Simulation summary

At the r2SCAN+rVV10 level, Sn4SeS3C4N4F4 [Pm] shows a formation energy referenced to the Pnma phases of SnSCNF and SnSeCNF of 0.042 meV atom⁻¹.